According to r²SCAN+rVV10, the (100) surface of La3Ni2N3P2 in I4/mmm (5.7 Å film) has a WF of 2.66 eV.

According to hybrid DFT (HSE06), the (11-20) HgS3Zn2 surface in R3m, no. 160 (3.9-Å-thick slab) has a calculated minimum direct band gap of 3.268 eV.